Task: estimate the r2SCAN ΔSCF on r2SCAN+rVV10 geometries result for a Si atom (in C3H9Si; bonded to 3 C, and to O of the surface) of reacted SiMe3(NHSiMe3) (split into C3H10NSi (on Hf) and C3H9Si (on O)) on bare m-HfO2(001) surface (θ = 0.95 nm⁻²) (remark: not checked against measurements; the surface is metastable, as it has a lower form; other products may be lower).
Answer: Si 2p3/2 core-level shift with respect to Si with N and 3 C neighbors in free SiMe3(NHSiMe3) 0.51 eV, initial-state part of the Si 2p3/2 shift (relative to Si bonded to N and 3 C in gaseous SiMe3(NHSiMe3)) 1.48 eV and final-state (screening) part of the Si 2p3/2 shift (relative to Si bonded to N and 3 C in gaseous SiMe3(NHSiMe3)) -0.97 eV